DFT results

Compound  Symmetry  Functional  Energy of formation [eV/atom]  expt.
orthorhombic Ba₂HoInS₅  Cmc2₁  r2SCAN+rVV10  -2.06  -
orthorhombic Y₂Zn₅Ga₃  Ibam  r²SCAN  -0.49  -
aragonite calcium carbonate  Pnma  r²SCAN  -2.43  formation enthalpy = -1207 kJ/mol (orthorhombic)
tetragonal RhPdBi₄  P4/mmm  r2SCAN+rVV10  -0.19  -
tetragonal CePuH₄  P4/mmm  r²SCAN  -0.65  -
tetragonal Sr₂La₄Mg₂RuO₁₂  P4/nmm  r²SCAN  -3.07  -
rhombohedral Cs₅InPb₈  R3̄m  r²SCAN  -0.35  -
tetragonal Sc₂Mg₂CuAu₂Zn  P4̄m2  r²SCAN  -0.53  -
Y3Mg3RhAu2  P-62m  r²SCAN  -0.69  -
rhombohedral Na₄InRh₃O₈  R3̄m  r²SCAN  -1.47  -
cubic Cu₇P  Fm3̄m  r²SCAN  0.03  -
Nb12IrGa3  Pmmm  r²SCAN  -0.32  -
orthorhombic Ba₆MgCu₂  Immm  r²SCAN  0.01  -
monoclinic Sc₆AuZn₃  P2₁/m  r²SCAN  -0.40  -
orthorhombic MnCuZnGa  Pmmm  r²SCAN  -0.15  -
tetragonal Y₂PdPt₃Ga₄  P4̄m2  r²SCAN  -1.01  -